Ag₂ScGaSSe₃ in #1 by PET-OMAD-S (machine-learned potential) (remark: without LO-TO splitting) → highest-frequency Γ mode without LO–TO splitting 346 cm-1